Simulation summary

| compound | space group | case | functional | remark | result |
|---|---|---|---|---|---|
| N_Si at a Si dangling-bond site backed by three Si atoms near the Si(001)/HfO2 interface | - | 0.6 Å below the upper HfO2/Si(001) interface (interface 1), in the Si | HSE06 | one site in one model | total spin magnetization in charge state 0 0.00 Bohr magnetons; d(N–Si), shortest bond of the N atom, q = 0 1.826 Å; partial charge of the nitrogen atom from intrinsic atomic orbitals, charge state 0 -0.98 e |
| the gas-phase reaction Al(C2H5)F2 → Al(C2H5)F + F | - | - | a collision-limit estimate on ωB97M(2)//PBE0-D3(BJ) with Lindemann falloff | not checked against measurements | log10 of the upper limit to the rate constant in s⁻¹ at 300 °C in 100 Pa of N2 -42.4 |
| SiMe3(NEt2) adsorbed on hydroxylated α-Al2O3(0001), with 15.3 bridging OH per nm² | - | molecular adsorption, coverage 0.73 nm⁻² | RPBE-D3//r2SCAN+rVV10 | not checked against measurements | Ead (negative values indicate attraction to the surface) -0.88 eV |
| hydroxylated m-ZrO2(-111) with 4.5 × 10¹⁴ bridging OH/cm² | - | reaction O-H* + Ru(tmm)(CO)3 → O-Ru(CO)3(tmm·H)* (Ru(tmm)(CO)3 = tricarbonyl(trimethylenemethane)ruthenium) at a full inhibitor layer of butylphosphonic acid (bound by BuPO3H2 + OH* → PC4H10O3* + H2O; 4.5 per nm²), less one molecule per cell,, 1.33 nm² periodic slab, gas held at 10 Pa | transition-state theory on rev-vdW-DF2//r2SCAN+rVV10 | not checked against measurements; a higher saddle may lie on the way; from a constrained structure, not a true saddle; the product can fall back, so it assumes a further step that takes 1 s; the reference layer relaxed to a lower form; the true top may be higher; with estimated vibrations | log10 of net reaction events per site per second at 150 °C, disregarding competing reactions -39.4; log10 of net reaction events per site per second at 250 °C, disregarding competing reactions -34.5; log10 of net reaction events per site per second at 350 °C, disregarding competing reactions -31.1 |
| CH2CH(ads) → CH2(ads) + CH(ads) on Si-terminated t-WSi2(112) | - | - | optB88-vdW//rev-vdW-DF2 | not checked against measurements; the surface itself rearranges | energy change of the surface reaction, each species adsorbed on its own -0.34 eV |
| β-Ga2O3 | C2/m | N on O's site next to N on O's site, charge 0, on the O site with 3 Ga at 1.84 to 1.94 Å, atom: N with 1 N at 1.54 Å and 3 Ga at 1.94 to 2.03 Å, part of the defect | HSE06 ΔSCF on r2SCAN geometries | such values missed their lab check | N 1s core-level shift with respect to N_O in the -1 charge state 2.92 eV |
| aqueous cleavage of the Ge-S bond of Ge(OH)3-SGeH3 (a cluster model of sulfur-passivated germanium) by OH⁻ | - | associative attack at 1 molar etchant, with 3 more water molecules included explicitly | PBE0-D3(BJ)/SMD//B3LYP-D4 | this method missed its lab check | Gibbs energy change ΔG for forming the prereaction complex from the separated reactants at 25 °C -15.2 kJ/mol; Gibbs free energy of the first transition state (Ge-O bond formation) relative to the separated reactants at 25 °C 33.5 kJ/mol; G(adduct intermediate) − G(separated reactants) at 25 °C -0.8 kJ/mol; G_rel(TS2) at 25 °C (Ge–S bond rupture, isolated reactants = 0) 5.2 kJ/mol; G(product complex) − G(separated reactants) at 25 °C -23.1 kJ/mol |
| amorphous mixed oxide of indium, gallium and zinc in the atomic proportions 2:2:1 | - | O atom (bonded to 3 In and 1 Zn; 2.64 Å from the defect) at interstitial H (charge -1; as H on metal; nearest metals In at 1.8 Å, In at 2.0 Å, Ga at 2.8 Å, In at 3.1 Å and Zn at 3.2 Å) | r2SCAN | not checked against measurements; a learned potential made the glass; usually not the lowest form at this charge; without the cell's charged background, about 0.2 eV higher per unit of positive charge; with the core hole its sign may differ | initial-state chemical shift of the O 1s binding energy from its mean in the defect-free film -0.25 eV; ΔEB(O 1s, initial state) with respect to the same site in the defect-free cell 0.18 eV |
| gas-phase conversion of SiH2I2 to SiHI2OCH3 via protonolysis by CH3OH with release of H2 | - | - | transition-state theory with Eckart tunneling on PBE0-D3(BJ)//ωB97X-D3(BJ) | the same calculation in ωB97M-V missed its lab check on rates | log10 of the high-pressure-limit rate constant (cm³ molecule⁻¹ s⁻¹) at 100 °C -28.9; log10 of the high-pressure-limit rate constant (cm³ molecule⁻¹ s⁻¹) at 200 °C -25.9; log10 of the high-pressure-limit rate constant (cm³ molecule⁻¹ s⁻¹) at 300 °C -23.9; log10 of the high-pressure-limit rate constant (cm³ molecule⁻¹ s⁻¹) at 400 °C -22.5 |
| amorphous RuO2 film on Ru(0001) bearing 3.8 OH/nm² (model of the native oxide on Ru) | - | reaction O-[C3H9Si]* + MoCl5 → O-MoCl4* + [C3H9Si]Cl at a full inhibitor layer of (dimethylamino)trimethylsilane (bound by SiMe3(NMe2) + H* → SiC3H9* + C2H7N; 2.5 per nm²), 1.57 nm² of surface per supercell | optB88-vdW//r2SCAN+rVV10 | not checked against measurements; from a constrained structure, not a true saddle; its electronic state is in doubt; one patch of a glass that a learned potential made; other bonds change too | transition-state energy relative to the separated reactants 1.29 eV; activation barrier from the adsorbed state 2.10 eV |
| SiCl3 adsorbed on Si-terminated ZrSi2(021) (axes c < a < b) | - | - | optB88-vdW//rev-vdW-DF2 | the same calculation in rev-vdW-DF2 missed its lab check | energy of formation from HCl(g), SiH4(g) and H2(g) -3.64 eV |
| acetic acid adsorbed on hydroxylated rutile SnO2(110), with 4.7 terminal OH and 4.7 bridging OH per nm² | - | molecular adsorption, coverage 0.78 nm⁻² | rev-vdW-DF2//r2SCAN+rVV10 | not checked against measurements; depends on the slab's thickness | Ead (negative values indicate attraction to the surface) -0.67 eV |